First-principles data

SrAs2S4 in P1 was studied in r2SCAN+rVV10, where its splitting of the top two valence bands equals 0.44 eV.
C11H9FN2O3 in P-1 was studied in r2SCAN+rVV10, where its splitting of the top two valence bands equals 0.20 eV.
Within r2SCAN+rVV10, C28H14F10N4 in P-1 is found to have a splitting of the top two valence bands of 0.10 eV.
Within r²SCAN, Sr6N3Cl2F in P-3m1 is found to have a splitting of the top two valence bands of 0.00 eV.
Within r²SCAN, UPbO4 in Pbcm is found to have a splitting of the top two valence bands of 0.56 eV.
C5H3Ag2N3O5 in P2_1/c was studied in r2SCAN+rVV10, where its splitting of the top two valence bands equals 0.00 eV.
BiNa2AtO6 in P2_1/c was studied in r²SCAN, where its splitting of the top two valence bands equals 0.00 eV.
LaZnSbO in R-3m was studied in r²SCAN, where its splitting of the top two valence bands equals 0.00 eV.
Within r2SCAN+rVV10, C14H10IN in Cc is found to have a splitting of the top two valence bands of 0.00 eV.
Within r²SCAN, Al10PdBa3O20 in C2/m is found to have a splitting of the top two valence bands of 0.37 eV.
Within r²SCAN, SnMgSr2O5 in Cmc2_1 is found to have a splitting of the top two valence bands of 0.07 eV.
Within r²SCAN, InLiKF5 in C2/c is found to have a splitting of the top two valence bands of 0.00 eV.